AsB6NP4 (No. 156), under 10 GPa pressure; LDA; calculated band gap E_g 0.34 eV
BaCa2NP (No. 123), under 3 GPa pressure; HSE12s; calculated band gap E_g 0.47 eV